We ran N12 on BaSr2Cd6N6 (P-31m) and found that its E_mix (ref. SrCd2N2 and BaCd2N2, both P-3m1) is 8.254 meV atom⁻¹.